## half-Heusler BiNiHo, element: Ni
r2SCAN, harmonic results
root-mean-square displacement of Ni along one axis at 298 K by r2SCAN: 0.084 Å